Simulation summary

Ca$_{2}$HfTiO$_{6}$ (R3)
functional: DD-r²SCANH with spin-orbit coupling
calculated band gap: 5.74 eV

LuTi$_{5}$Pt$_{5}$AuGe$_{6}$ (Pmm2)
functional: r2SCAN
calculated band gap: 0.76 eV